With RPBE, we obtain for a single Cu atom adsorbed at a close-packed step of Ni(100) a nearest-neighbor Ni distance at the step foot of 2.45 angstrom, a Bader partial charge at the base of the step of 0.04 e and a magnitude of the Hirshfeld spin moment at the step's foot of 0.01 μB.